Computed values

Q: What does r2SCAN+rVV10 give for K$_4$ThSe$_4$ (C2/m)?
A: The electron m* at 14° relative to the a–b plane normal is 0.61 m_e, the electron mass parallel to the b-axis is 0.67 m_e and the electron effective mass at 14° from the a axis is 0.68 m_e.